formula	space group	functional	result
PbCd2Te3	Pmn21	DFT-PBEsol	lattice constant a 4.562 Å; lattice constant b 15.67 Å; lattice constant c 6.217 Å
ordered LaYAl1.5Ga0.5	P-4m2, no. 115	revTPSS	density of states within about 0.4 eV of the Fermi level 0.476 states/eV per atom